Simulation summary

MgScS2 [R-3m] was studied in r2SCAN, where its near-Fermi-level density of states (DOS, window half-width ≈ 0.2 eV) equals 0.425 states/eV per atom and its avg. Fermi velocity v_F equals 4.618 10⁵ m/s.
Mg2NbPd3 [P4/mmm] was studied in OFR2, where its near-Fermi-level density of states (DOS, window half-width ≈ 0.2 eV) equals 0.409 states/eV per atom.
Within HSE03+SOC, the (100) surface of CaMgGe [Pnma] (14.8 Å film) is found to have a computed minimum direct band gap of 0.407 eV.
Within r2SCAN+rVV10, the Cl_{Br} defect (next to 6 K) in cesium potassium bromide CsK2Br3 [P-3m1, no. 164] (site fraction 1/12) is found to have a substitutional energy of -0.24 eV.
Within HSE06, SrScAgSeTe2 [Cmcm] is found to have a computed energy gap of 1.30 eV.
Within PBEsol, intermetallic Ru2IrCo [P-6m2, no. 187] is found to have a speed of sound (shear waves, polycrystal) of 3.377 km s⁻¹ and a Debye temperature from elastic wave velocities of 478.4 K.
Within HISS, the (11-20) surface plane of platinum nickel silicide Pt2NiSi4 [R-3m, no. 166] (7.5 Å thin film) is found to have a computed energy gap of 0.00 eV.
Te2SeO7 [Pmn2_1, no. 31] was studied in rVV10 (remark: without LO-TO splitting), where its maximum zone-center phonon frequency (no LO-TO splitting) equals 808 cm^-1.
Sc4Al2As5Se [P1, no. 1] was studied in HISS, where its average volume per atom equals 19.9 Å³ per atom.
Cu2ZnGeSe3Te [Cm, no. 8] was studied in r2SCAN, where its unit-cell edge length a equals 8.088 angstrom, its b-axis lattice constant equals 8.021 angstrom, its lattice parameter c equals 6.961 angstrom, its mass per unit volume equals 5.662 g cm⁻³, its average nearest-neighbor distance equals 2.429 angstrom and its average distance d_avg from Zn to the 4 nearest atoms equals 2.527 angstrom.
Within MACE-MPA-0 (machine-learned potential), the Ir_{Co} defect in intermetallic Ru3CoRh2Al6 [Cmmm, no. 65] (site fraction 1/4) is found to have a substitutional energy of -0.99 eV.
Ga3Al5P4As4 [R3m, no. 160] was studied in HSE06, where its computed widest band gap in the vicinity of the Fermi level equals 1.712 eV and its computed electronic gap between occupied and empty levels equals 1.712 eV.
The (001) surface plane of scandium indium nitride Sc2InN3 [P4/nmm, no. 129] (13.6 Å thin film) was studied in HSE06, where its computed minimum direct band gap equals 1.300 eV.
Within r2SCAN, B substituting for C in AlNbCN [P3m1] (1 in 9) is found to have a unit-cell edge length a of 3.258 angstrom, a lattice parameter c of 5.483 angstrom, an average distance from the impurity site to the 4 nearest atoms of 2.118 angstrom and a change in cell volume per atom of 0.396 %.
Within HSE06, an intermetallic Pt4NiAu(110) slab [P4/mmm, no. 123] (7.8 Å thin film) is found to have a total magnetic moment per atom of 0.34 μB per atom.
Within r2SCAN, KFeS3 [R-3m] is found to have an enthalpy of formation of -0.52 eV/atom.